First-principles data

[PBE+D3(BJ)] ordered W₀.₅Mo₀.₅Te₂ [Pm, monoclinic], two-dimensional crystal, 1-layer slab: energy of cleavage = 0.58 J m-2